Computed values

| Compound | Space group | System | Theory | Remark | Result | lab value |
|---|---|---|---|---|---|---|
| rocksalt NbC | Fm-3m, #225 | +1.5% strain applied along the [111] axis | PBEsol | - | lattice parameter along the a axis 4.460 Å; mass density 7.855 g/cm3; mean nearest-neighbour (NN) spacing 2.230 Å; shortest center-to-vertex distance in the Nb coordination polyhedron 2.230 Å; longest center-to-vertex distance in the Nb coordination polyhedron 2.230 Å; mean strain normal to the load axis -0.402 % | unstrained NbC (fcc, Fm-3m): a = 4.458 Å; unstrained NbC (rock-salt, Fm-3m): density = 7.6 g/cm³ |
| hexagonal V₂CPb | P6₃/mmc, #194 | - | mBEEF | - | volume per atom 14.0 Å^3/atom | - |
| monoclinic SrGeAs₂O₈ | C2/m, #12 | - | r2SCAN | doubtful | harmonic average of the effective mass of holes over crystal directions 2.014 m_e | - |
| Cu4Zr2Se3S3 | Cm | -3% biaxial strain in the (001) plane | r2SCAN | - | E_strain 13.28 meV per atom; average in-plane normal stress (+ tensile, − compressive) -3.672 GPa | - |
| smithsonite (ZnCO3) | R-3c | - | HSE06+BSE | - | Eb (lowest direct exciton) 1.576 eV; lowest optically allowed excitonic transition energy 6.064 eV; index of refraction n at a wavelength of 589 nm accounting for electron-hole attraction 1.842 | refractive index = 1.7 |
| rhombohedral RbZn₄P₃ | R-3m, #166 | - | HSE06 | - | theoretical Eg 1.05 eV | - |
| tetragonal ordered Sr₂Zn₀.₅Mg₀.₅ | P4/mmm, #123 | - | HSE12s | - | single-crystal elastic constant C33 23.09 GPa; single-crystal elastic constant C44 12.08 GPa; Poisson's ratio νH in the Hill approximation 0.245; longitudinal sound velocity vl (polycrystalline) 3.191 km s⁻¹; speed of sound (shear waves, polycrystal) 1.855 km s⁻¹; θD from elastic constants 177.1 K | - |
| BaSrGe2O6 | Fm-3m | - | rigid-ion Morse (force field) | - | bulk modulus B 194 GPa | - |